Calculated properties

When intermetallic YMg$_{3}$Ag$_{4}$ (No. 123) is calculated with DFT (r2SCAN), the atomic volume is 19.8 A^3/atom.